Simulation summary

- HfSi6C7 (R3m): r2SCAN+rVV10 calculated energy band gap 1.24 eV
- Ga4TeSe2S (R3m): DFT-r2SCAN (remark: doubtful: it includes the strain energy of another functional's geometry) formation energy from the elements -0.60 eV/atom